Calculated properties

formula  space group  functional  result
La3Y2Al3O12  Ia-3d  DFT-HSE06  calculated least direct gap 5.04 eV; density 5.29 g/cm³; energy above competing phases 32 meV/atom
PdRb2GeO4  No. 4  DFT-HSE06  calculated least direct gap 3.82 eV; calculated band gap with spin-orbit coupling 3.72 eV